First-principles data

formula; space group; system; method; remark; electron effective mass m* [mₑ]
InS; -; 2D slab, +1.5% in-plane uniaxial strain perpendicular to the shortest lattice vector, other dimensions fixed; TPSS; -; 0.25
TiSi₃O₈; P-4m2, no. 115; with the lattice vectors of GeSi₃O₈; r²SCAN; doubtful; 2.19
BiSbS₃; C2, no. 5; under biaxial strain of +3.6% in the (100) plane; r²SCAN; -; 0.45
Sr₂ZrTiO₆; Fm-3m, no. 225; -; r²SCAN; -; 0.64
In2AlGaSSe3; P3m1; -1.6% uniaxial strain along [1-100]; PBE+D3(BJ); -; 0.15
WMo3Te8; Pmm2; -; optB88-vdW; doubtful; 0.50
LaScO₃; P3m1, no. 156; -; GGA-PBEsol; -; 1.02
Ga₄InN₅; R-3m, no. 166; -; r²SCAN; -; 0.24
Ga₃AlN₄; Pm, no. 6; -; revTPSS; -; 0.18
YSc₂Ga₂N₅; R-3m, no. 166; -; GGA-PBE; -; 0.42
InGaAl₄N₆; P3m1, no. 156; external pressure of 10 GPa; revPBE+D3(BJ); -; 0.41
Y2SiGeO7; Cm; -; GGA-PBEsol; -; 0.47